Si-I, complex of Zn on a lattice site and interstitial Cu, charge +1, spin 1, about C3v symmetry, nucleus: Si with 4 Si at 2.35 to 2.38 Å and 1 Cu at 2.55 Å, 2.35 Å from the atom with the most spin, mean of 3 alike; PBEsol on HSE06 geometries (remark: the ground state is unsure; probably depends on the cell's size); Voronoi atomic spin population ρ: 0.014 electrons
4H-SiC (P63mc), interstitial Ni, 4H polytype, charge +2, spin 1, about C3v symmetry, nucleus: Si with 4 C at 1.87 to 1.91 Å, 3.97 Å from the atom with the most spin, mean of 3 alike; r²SCAN on HSE06 geometries; Voronoi atomic spin population ρ: 0.026 electrons
monoclinic HfO2 (P21/c), interstitial Hf, charge +3, spin 1/2, about C1 symmetry, nucleus: O with 4 Hf at 2.04 to 2.22 Å, 2.04 Å from the atom with the most spin; r²SCAN on HSE06 geometries; Voronoi atomic spin population ρ: 0.032 electrons